Calculated properties

When a random solid solution of Fe0.25Ge0.75Se2 (space group I-42d) is calculated with r²SCAN+rVV10, the average volume per atom is 25.8 Å³/atom.

We ran r2SCAN on a Hf2In(103) slab (space group I4/mmm) (terminated by Hf2In over Hf2In) and found that its γ_surf is 1.51 J m⁻².

When an indium substitutional on cadmium in MgHgCd2S4 (space group I-42m) (Δμ at the growth limit of lowest defect ΔHf) is calculated with r²SCAN+rVV10 with HSE06 band edges, the E_f(q = +1, EF = E_VBM) is -1.34 eV and the E_f(q = 0, EF = E_VBM) is 0.85 eV.

We ran HSE06 on a Ba3Si4(100) slab (space group P42/mnm) (terminated by Si over 3 Si, Ba and 4 Ba, from the bulk band edges) and found that its ionization potential (IP) is 3.97 eV.

We ran r²SCAN+rVV10 on the (100) surface plane of tantalum tetratelluride (TaTe4) (space group P4/ncc) (terminated by 2 Te over Te) and found that its work function is 3.90 eV.

We ran r2SCAN on As migration by the interstitial mechanism in WSe2 (space group P63/mmc) (bulk 2H, charge +1, unpaired electrons: 2) (remark: r2SCAN's barrier changed by -0.17 eV from the smaller supercell to the larger, so it may not be converged in the cell's size) and found that its barrier to migration along the (0 0 1) plane is 0.33 eV.

When the (010) surface of Gd2Si2O7 (space group Pnma) (ending in Gd over 2 O) is calculated with r2SCAN, the atom-projected moment m of the Gd atoms closest to the surface is 6.73 Bohr magnetons.

We ran r²SCAN with HSE06 band edges on O vacancy in Sb3O4F (space group P21/c) (site 4e at 0.38 0.17 0.53) (remark: further charges may be stable) and found that its transition level ε(0/2+) measured from the VBM is 1.79 eV, its transition level ε(0/2+) measured down from the CBM is 2.19 eV, its transition level ε(2-/0) measured from the VBM is 3.09 eV and its transition level ε(2-/0) measured down from the CBM is 0.90 eV.

We ran r²SCAN with HSE06 band edges on Si on B's site in CsNbB2O6 (space group Pmn21) and found that its transition level ε(0/+) measured from the VBM is 4.13 eV and its transition level ε(0/+) measured down from the CBM is 0.68 eV.

When Hf on Si's site next to O on N's site in β-Si3N4 (space group P63/m) is calculated with HSE06 (remark: the host may rearrange around O_N(0)), the pair binding energy (neutral pair from neutral constituents, energy cost of separating the pair) is 0.84 eV.

We ran r2SCAN on a dilute Ta impurity in L12 Ni3Pt (remark: it replaces Ni; with a chemical potential of -0.05 eV for the replaced atom) and found that its solution energy relative to the elemental solute is -1.42 eV.

When In2ZrF6 (space group C2/m) is calculated with r²SCAN+rVV10, the geometric thickness of one layer (without vdW radii) is 4.24 Å, the center-to-center distance between adjacent layers in the bulk is 6.40 Å and the closest interlayer contact distance is 3.37 Å.

We ran r2SCAN on TaAs2 (space group C2/m) and found that its average volume per atom is 18.1 Å³/atom.

When Ca on Zr's site next to Ga on Zr's site in monoclinic ZrO2 (space group P21/c) is calculated with HSE06, the pair binding energy ((Ca_Zr–Ga_Zr)[3-] from Ca_Zr[2-] + Ga_Zr[-], energy cost of separating the pair) is -0.06 eV.

We ran r²SCAN with HSE06 band edges on interstitial lithium in beryllium sulphide (BeS) (space group R3m) (Δμ at the growth limit of lowest defect ΔHf) and found that its formation energy ΔEf with the Fermi level at the center of the bandgap is 0.85 eV.

When a RbBiSiS4(010) slab (space group P21/c) (terminated by a half layer of S over a half layer of S and S, from the bulk band edges) is calculated with r²SCAN+rVV10, the ionization potential (IP) is 6.18 eV.